crystal	space group	case	functional	remark	result
ZrMoSi	Pnma	(100) face, 10.4 Å film	HISS	doubtful: it includes the strain energy of another functional's geometry	E_surf 3.3 J m⁻²
Sc4AsSe4	I4/m	(001) face, 5.4 Å film	DFT-r2SCAN	-	calculated bandgap 0.0 eV